Simulation summary

Calculations on Mo(CO)6 adsorbed on a full inhibitor layer of (dimethylamino)trimethylsilane (bound by SiMe3(NMe2) + H* → SiC3H9* + C2H7N; 2.7 per nm²) on amorphous Al2O3 with 7.2 OH per nm² (1.11 nm² cell) with ωB97M-V//r2SCAN+rVV10 (remark: not checked against measurements; one patch of a glass that a learned potential made; the slab has a lower form) yield a molecular adsorption energy (negative if bound) of -0.67 eV.

Calculations on NH3 adsorbed on a full inhibitor layer of bis(dimethylamino)dimethylsilane (bound by SiMe2(NMe2)2 + H* → SiC4H12N* + C2H7N; 0.7 per nm²) on methylated amorphous SiO2 (a model of SiOCH), with 2.8 Si-CH3 and 1.4 OH per nm² (1.45 nm² cell) with optB88-vdW//r2SCAN+rVV10 (remark: r2SCAN+rVV10 missed its lab check on layers' densities and losses; one patch of a glass that a learned potential made; the slab may have a lower form) yield a molecular adsorption energy (negative if bound) of -0.42 eV.

With optB88-vdW//r2SCAN+rVV10, we obtain for bis(ethylcyclopentadienyl)ruthenium adsorbed on a full inhibitor layer of pyridine (bound by pyridine → C5H4N* + ½ H2; 4.6 per nm²) on bare Mo(110) slab (1.54 nm² of surface per supercell) (remark: not checked against measurements) a molecular adsorption energy (negative if bound) of -0.93 eV.

With rev-vdW-DF2//r2SCAN+rVV10, we obtain for HfCl4 adsorbed on a full inhibitor layer of trimethoxy(propyl)silane (bound by Si(nPr)(OMe)3 → SiC5H13O2* + CH2O* + ½ H2; 2.0 per nm²) on bare W(110) slab (1.48 nm² of surface per supercell) (remark: not checked against measurements) a molecular adsorption energy (negative if bound) of -1.68 eV.

With HSE06-D3(BJ)//r2SCAN+rVV10, we obtain for Mo(CO)6 adsorbed on a full inhibitor layer of pivalic acid (bound by tBuCOOH + NH2* → C5H9O2* + NH3; 3.4 per nm²) on amorphous Si3N4 with 4.3×10¹⁴ cm⁻² NH2 and 4.3×10¹⁴ cm⁻² NH (1.16 nm² of surface per supercell) (remark: not checked against measurements; one patch of a glass that a learned potential made; the slab has a lower form) a molecular adsorption energy (negative if bound) of -0.39 eV.

With r2SCAN+rVV10, we obtain for MoO2Cl2 adsorbed on a full inhibitor layer of acetic acid (bound by AcOH + OH* → C2H3O2* + H2O; 5.7 per nm²), less one molecule per cell, on wurtzite CoO(0001) with 5.7 bridging OH per nm² (a model of cobalt's native oxide) (1.40 nm² cell) (remark: not checked against measurements; includes a rearrangement of the surface) a molecular adsorption energy (negative if bound) of -1.85 eV.

Calculations on MoO2Cl2 adsorbed on a full inhibitor layer of butylphosphonic acid (bound by BuPO3H2 + H* → PC4H10O3* + H2; 5.1 per nm²) on Si(100) (2×1) reconstructed surface with every dimer atom capped by one H (1.18 nm² of surface per supercell) with optB88-vdW//r2SCAN+rVV10 (remark: not checked against measurements) yield a molecular adsorption energy (negative if bound) of -0.45 eV.

With r2SCAN+rVV10, we obtain for trimethylaluminium adsorbed on a full inhibitor layer of (dimethylamino)trimethylsilane (bound by SiMe3(NMe2) → SiC5H14N* + ½ H2; 1.9 per nm²) on bare Ru(0001) slab (1.57 nm² of surface per supercell) (remark: not checked against measurements; the inhibitors move aside, over an unknown barrier) a molecular adsorption energy (negative if bound) of -0.77 eV.

Calculations on MoF6 adsorbed on a-HfO2 surface covered with fluorine at 6.7 atoms/nm² (1.19 nm² of surface per supercell) with r2SCAN+rVV10 (remark: not checked against measurements; includes a rearrangement of the surface; one patch of a glass that a learned potential made; the slab has a lower form) yield a molecular adsorption energy (negative if bound) of -1.72 eV.

With rev-vdW-DF2//r2SCAN+rVV10, we obtain for bis(acetylacetonato)dioxomolybdenum adsorbed on AlN(0001), with NH2 on three in four of the top Al atoms and NH3 on the rest (1.00 nm² cell) (remark: not checked against measurements; crowded by its periodic images; the polar slab has an unscreened field) a molecular adsorption energy (negative if bound) of -0.90 eV.

With RPBE//r2SCAN+rVV10, we obtain for butanal adsorbed on bare (100) face of TiN (1.16 nm² of surface per supercell) (remark: not checked against measurements) a molecular adsorption energy (negative if bound) of -0.15 eV.

Calculations on RuO4 adsorbed on a full inhibitor layer of butylphosphonic acid (bound by BuPO3H2 → PC4H10O3* + ½ H2; 5.4 per nm²) on bare Cu(111) slab (1.48 nm² of surface per supercell) with optB88-vdW//r2SCAN+rVV10 (remark: not checked against measurements; the adsorbed precursor is ionized, so this holds only at about one per cell) yield a molecular adsorption energy (negative if bound) of -0.55 eV.

With RPBE//r2SCAN+rVV10, we obtain for aniline adsorbed on bare C54-TiSi2(001) (1.57 nm² cell) (remark: not checked against measurements; includes a rearrangement of the surface; the slab has a lower form) a molecular adsorption energy (negative if bound) of -0.14 eV.